Calculated properties

* PbZn2CdSSe3 [#25]: HSE06 (remark: doubtful: the cell and its end members may not have kept one structure) formation energy referenced to the Pmm2 phases of PbCd3SSe3 and PbZn3SSe3 11.57 meV per atom